Computed values

When a pair made of B on a lattice site and Au on a lattice site in elemental silicon (in its lowest form at each charge) is calculated with hybrid DFT (HSE06) (remark: the spin is unsure), the transition level above the valence band top at a hydrostatic volume change of -1.5% (+1/0) is 0.214 eV, the transition level above the valence band top at a hydrostatic volume change of +1.5% (+1/0) is 0.236 eV, the transition level above the valence band top at -1% strain under uniaxial stress along [110] in the most favourable orientation (+1/0) is 0.100 eV and the transition level above the valence band top at +1% strain under uniaxial stress along [110] in the most favourable orientation (+1/0) is 0.174 eV.
When a pair made of an O interstitial and a Ga dopant on an Al site in sapphire (aluminium oxide) (charge -1, spin 1/2, about C1 symmetry, nucleus: O with 3 Al at 1.81 to 1.96 Å and 1 Ga at 1.91 Å, 3.86 Å from the atom with the most spin) is calculated with hybrid DFT (HSE06) (remark: this charge is never the stable one), the net p spin on the atom (in its PAW sphere) is 0.037 electrons.